Formula & Space group & System & Theory & Result \\
\hline
Zr3CoAl3Sn2 & P31m & neutral Co-on-Sn antisite, 27-atom cell & r2SCAN+rVV10 & density of states within about 0.4 eV of the Fermi level 0.471 states/eV per atom; spin polarisation near the Fermi level 14.89 %; net spin moment of the cell 4.639 μB; largest spin moment on one atom 1.200 μB \\
InRh2Mg & Fm-3m & substitutional Ag impurity at the Mg site, doped with 25% silver & DFT-r2SCAN & density of states within about 0.4 eV of the Fermi level 0.485 states/eV per atom \\